Computed values

formula, system, functional, remark, isotropic ⁸⁹Y hyperfine coupling a [MHz], axial ⁸⁹Y hyperfine coupling b (A∥ = a + 2b) [MHz]
C-type Y2O3, "hafnium dopant on an yttrium site paired with a nitrogen dopant on an oxygen site, charge -1, spin 1/2, on the Y site with 6 O at a mean 2.28 Å, about C1 symmetry, nucleus: Y with 6 O at 2.25 to 2.38 Å, 3.8 Å from the atom with the most spin", PBEsol on HSE06 geometries, "hardly checked against measurements for such a metal; the orbital term is left out, and may be large; the isotropic part lacks core polarization", -23.7, -2.31
zircon-type HfSiO4, "yttrium dopant on a hafnium site, charge 0, spin 1/2, about C1 symmetry, nucleus: Y with 8 O at 2.21 to 2.39 Å, part of the defect, 4.8 Å from the atom with the most spin", hybrid DFT (HSE06), the defect's images may have set the spin's place; the isotropic part lacks core polarization, -1.90, -0.74